Ti4CuAlN2 [P-6m2] by DFT-r2SCAN => magnitude of e²qQ/h at the Al site 14.2 MHz, max. NQR freq. (Al) 4.26 MHz, Vzz at the N nucleus 0.02 ×10²¹ V/m²
Ni6PtSb [Fm-3m] by DFT-r2SCAN => V/N 12.3 Å3/atom
NbVSb4 [Cm] by DFT-r2SCAN => plasma energy 1.19 eV, Fermi velocity vF (rms) 2.75 ×10⁵ m/s, interconnect figure of merit ρλ 102 ×10⁻¹⁶ Ω m², minimum plasma energy ħω_p 0.97 eV, largest principal plasma frequency 1.38 eV, resistivity–mean free path product along the best axis 81.1 ×10⁻¹⁶ Ω m²
LuCmV2O8 [I-4m2] by DFT-r2SCAN => mean Bader basin volume V_Bader of Lu 11.8 Å3, mean Bader volume per curium atom 15.9 Å3, mean Bader basin volume V_Bader of V 7.4 Å3, mean Bader basin volume V_Bader of O 14.9 Å3